DFT results

LDA on rescaled PBEsol geometries gives the [010] step on the (100) surface of Co (Fm-3m, #225) (no reconstruction, monolayer-high, from the (401) vicinal surface with 6.9 Å wide terraces) (remark: such dipoles came out smaller than the few measured ones) a step-edge dipole p_step per unit cell along the step (positive if the work function drops) of 0.167 D.
GGA-PBEsol gives the step along [1-10] on the (110) surface of MoSi2 (C11b structure, unreconstructed, one layer high, from the vicinal (3 3 -2) surface with terraces 11.7 Å wide, third lowest-energy edge termination in PBEsol at midway chemical potentials, whose least coordinated atom is Mo with 5 neighbours, with 1 fewer Si atom per period than the crystal and its terraces would have) (remark: such dipoles came out smaller than the few measured ones) a step-edge dipole p_step per unit cell along the step (positive if the work function drops) of 0.533 D.